Simulation summary

We ran DFT-r2SCAN on the (113) surface of Pr3Re2O9 in P-1 and found that its electron work function is 4.44 eV.
When the orthorhombic MnPd3Ge2 (001) surface in Pnma, no. 62 is calculated with learned potential, on a structure that it relaxed and DFT didn't, the MLIP adsorption energy of H (MLIP-relaxed structure, no DFT relaxation) is -0.18 eV.
When triclinic Sr8Pa3RuF44 in P1, no. 1 is calculated with DFT-HSE06, the theoretical energy band gap is 2.63 eV.
When tetragonal Mg2Ag3 in I4/mmm, no. 139 is calculated with DFT-r2SCAN, the density ρ is 6.94 g/cm3, the energy relative to competing phases is 11 meV atom⁻¹, the E_coh is 2.57 eV atom⁻¹ and the DOS at EF is 0.27 per eV per atom.
When the rhombohedral MgSnN2 (10-14) surface in R-3m, no. 166 is calculated with r²SCAN+rVV10, the surface energy per unit area is 1.35 J/m².
We ran DFT-r2SCAN on the (311) surface of Pd3Au13 in C2/m (slab: large) and found that its Ead of H using r²SCAN is -0.19 eV, its ΔE_ads(OOH) at the r²SCAN level is 4.191 eV and its atomic hydrogen adsorption energy minus OOH adsorption energy from the r²SCAN meta-GGA is -4.38 eV.
We ran DFT-r2SCAN on the cubic Cu3HfTe4 (100) surface in P-43m, no. 215 and found that its electron work function is 4.95 eV.
When the (130) surface of Ti3SiC in Cmcm is calculated with DFT-r2SCAN, the surface energy per unit area is 2.04 J/m².